| Crystal | Symmetry | System | Method | Remark | Result |
|---|---|---|---|---|---|
| rutile TiO2 | - | Mo substituting for Ti (Mo_Ti), net spin 1 μB at charge +1 and 2 μB at charge 0 | hybrid DFT (HSE06) | depends on the cell's size | trap level Et − Ev (+/0) 2.55 eV; trap depth Ec − Et (+/0) 0.87 eV |
| Ge(111) surface with each topmost Ge atom bonded to one H atom | - | etch step (*Ge)GeH3 + HF(g) → *GeH + GeH3F(g) (HF breaking the last Ge-Ge back bond), 1.25 nm² cell | r²SCAN+rVV10 | its k-points omit Γ, so the gap may be too wide | lowest unoccupied orbital energy ε_LUMO of the slab relative to E_vac (post-step, any volatile product removed) -3.20 eV |
| monoclinic HfO2 | - | Al-Sc pair (Al_Hf–Sc_Hf), charge -1, spin 1/2, about C1 symmetry | PBEsol on HSE06 geometries | this charge is never the stable one | total spin-up minus spin-down population of the Al atoms 0.00 electrons; total spin-up minus spin-down population of the Hf atoms -0.01 electrons; total spin-up minus spin-down population of the O atoms 1.01 electrons; total spin-up minus spin-down population of the Sc atoms 0.01 electrons |
| HfO2 on Si(001) | - | O atom (bonded to 1 Si at 1.61 Å and 1 Hf at 1.98 Å with an angle of 155°; 3.2 Å from the defect's centre; 0.9 Å into the amorphous HfO2 from the interface) at a Si dangling bond (backed by three Si) (charge 0; spin moment 1 μB; 0.7 Å into the Si from the interface) in a stack | HSE06 ΔSCF | atoms' shifts narrowly missed their lab check; one small model of the interface; the mean of any spin-split line | O 1s core-level shift (CLS) referenced to the same atom in the defect-free cell -0.04 eV |
| O1 Zn1 | - | Mo substituting for Zn (Mo_Zn), net spin 0 μB at charge +4 and 1 μB at charge +3 | DFT (r2SCAN) | an unsure charge correction; one charge would lose its carrier to a band; this method missed its lab check | trap level Et − Ev (4+/3+) -0.26 eV; trap depth Ec − Et (4+/3+) 1.51 eV |
| RuAl (CsCl prototype) with Al replaced by Co at the Σ5 [001](210) STGB | - | 2.51 solute atoms per nm² | DFT (r2SCAN) | the functionals differ on the solute's moment | Co dopant magnetic moment 2.09 Bohr magnetons |
| 4H-SiC(0001)/Al2O3 interface structure | - | Si atom (bonded to 4 C at 1.87 to 1.94 Å; 3.0 Å from the defect's centre; 3.4 Å into the 4H-SiC from the interface at the Si face (0001) of 4H-SiC) at interstitial H (charge +1; 4.6 Å into the 4H-SiC from the interface at the Si face (0001) of 4H-SiC) in a stack | r²SCAN ΔSCF on HSE06 geometries | atoms' shifts narrowly missed their lab check; one small model of the interface; the frozen core made Si's shifts 12% too large in test molecules | Si 2p core-level shift (CLS) referenced to the average binding energy inside the 4H-SiC with the defect absent 0.90 eV |
| cubic Cu | Fm-3m | Sc diffusion via vacancies, on Cu's site, paired with a vacancy of Cu | RPBE on r²SCAN geometries | the same calculation in r2SCAN missed its lab check on differences between solutes | Q with thermal equilibrium vacancies 1.36 eV; Ea for diffusion at constant cv 0.39 eV |
| interstitially incorporated Mn in amorphous HfO2 | - | mean over cells' lowest sites | PBEsol on r²SCAN geometries | not checked against measurements; a learned potential made the glass; an electronic state is unsure; charge or spin leaves the guest in some cells; this method may prefer other sites | trap level Et − Ev (2+/+) 2.77 eV |
| α-cristobalite SiO2(101) with 4.9 single silanols per nm² | - | N atom (in C2H7NOSb; bonded to 2 C and Sb; accepting an H bond from O) of the adsorbed product of the step O-Sb(NMe2)2* + H2O → O-Sb(NMe2)(OH)* + HNMe2 (earlier: Sb(NMe2)3 binds at O-H and loses NMe2 as HNMe2), coverage 0.61 per nm² | PBEsol ΔSCF on r²SCAN+rVV10 geometries | not checked against measurements; the product may have lower forms; less sure, as electrons probably drifted into a level that the hole pulls down | core-level N 1s binding-energy shift (relative to N bonded to 2 C and Sb in gaseous Sb(NMe2)3) 1.28 eV |
| amorphous In-Zn oxide (In:Zn = 1:3) | - | In atom (bonded to 5 O at 2.09 to 2.20 Å), defect-free, quenched sample 7 | DFT (r2SCAN) | such values missed their lab check, which had only other elements; a learned potential made the glass | ¹¹⁵In quadrupolar coupling constant C_Q -125 MHz; EFG tensor asymmetry 0.55 |
| interstitial H near the Al2O3/Ge(001) interface | - | 0.3 Å into the Ge from interface 2, the lower (001) face of Ge against Al2O3, bonded to 1 O at charge +1, bonded to 1 O at charge -1 | DFT (r2SCAN) | one site in one model; its rebonding leaves an atom further out short of a bond; the H stays a proton, with its electrons on the stack's own atoms; its depth differs with its charge; the same calculation in HSE06 missed its lab check | effective correlation energy U (negative for negative-U behavior), charge state 0 -3.45 eV |